Computed values

Formula; System; Theory; Remark; net Ru GPC at 200 °C [atoms/nm²]
thermal ALD of Ru on Ru(0001) from Ru(tmm)(CO)3, then N2O; doses: 10 Pa for 2 s then 100 Pa for 10 s, with 5 s purges, tmm: trimethylenemethane; a mean-field microkinetic model on RPBE//rev-vdW-DF2 (worse than guessing on published processes); "this model missed its lab check; the model has no sink for the precursor's carbon, so any that stays limits growth; no growth of Ru, with solid C favoured; that may be false, as this functional puts deposition too far uphill; not yet steady"; 0.0051